intermetallic NbNi3, slab model of the (001) surface, about 14 Å thick, with Ta for the outermost Nb
functional: PBEsol
nearest-neighbor distance averaged over all atoms: 2.476 Å
vertical distance between the top and bottom atoms: 11.74 Å
minimum distance d_min from a substitution site to any atom in the rest of the slab: 2.470 Å